Simulation summary

When NaBaTa<sub>2</sub>O<sub>6</sub> [P4/mmm] is calculated with PBEsol, the theoretical band gap is 0.00 eV.
We ran rev-vdW-DF2 on Sc<sub>2</sub>TaNbSe<sub>8</sub> [C2] and found that its density of states within about 0.4 eV of the Fermi level is 0.148 states/eV per atom.
When monoclinic Zn₃AsBr₃ [No. 6] is calculated with AM05 (remark: doubtful), the mean electronic relative permittivity is 5.253 and the long-wavelength refractive index (mean over directions) is 2.292.
When monoclinic InGaAl₄N₄P₂ [No. 8] is calculated with HSE06, the Vickers hardness (empirical estimate) is 10.36 GPa, the longitudinal speed of sound in a polycrystal is 7.593 km/s, the transverse speed of sound in a polycrystal is 4.165 km/s and the elastic Debye temperature is 568.8 K.
We ran PBEsol on Ti<sub>2</sub>IrN [R-3m] (remark: doubtful) and found that its Drude plasma energy (along c) is 3.251 eV.
When SrTa<sub>2</sub>S<sub>4</sub>O<sub>2</sub> [C2] is calculated with r2SCAN (remark: doubtful: the cell and its end members may not have kept one structure), the energy of mixing from SrTa2O6 and SrTa2S6 in the P-31m structure is -3.453 meV/atom.
When CaTlSbCl<sub>6</sub> [P312] is calculated with PBEsol, the energy of formation is -1.46 eV/atom.
We ran r2SCAN on CdZn3Se2Te2 [P3m1] and found that its mean electron mass is 0.11 m_e.
When Cd<sub>5</sub>HgTe<sub>6</sub> [P3m1] is calculated with PET-MAD-S 1.6 (machine-learned potential), the shear modulus (Hill average) is 13.51 GPa, the Young's modulus (Hill average) is 36.27 GPa, the elastic constant C11 is 57.74 GPa, the elastic constant C12 is 30.99 GPa, the elastic constant C13 is 25.13 GPa and the elastic constant C33 is 66.59 GPa.
When In2Sb2S3Se3 [R3m] (+1% biaxial strain in the (0001) plane) is calculated with r²SCAN+D3(BJ), the lattice constant a is 3.974 Å, the lattice constant c is 54.99 Å, the density is 5.341 g/cm³, the mean distance to the nearest neighbour is 2.691 Å, the shortest distance from Sb to its first shell of neighbours is 2.661 Å and the longest distance from Sb to its first shell of neighbours is 2.987 Å.
We ran PBEsol on NaIF<sub>2</sub> [P6<sub>3</sub>/mmc] and found that its energy of formation is -1.81 eV/atom.
We ran PET-MAD-S 1.6 (machine-learned potential) on KLa2NbO6 [C2/m] (+1% biaxial strain in the (001) plane) and found that its lowest optical phonon at the zone centre (negative if imaginary) is 88.79 cm⁻¹.